Calculated properties

Task: estimate the GGA-PBEsol result for B2 CoGa in Pm-3m, no. 221.
Answer: enthalpy of formation -0.3 eV/atom
Experimentally, it has a formation enthalpy of -71 kJ/mol (B2).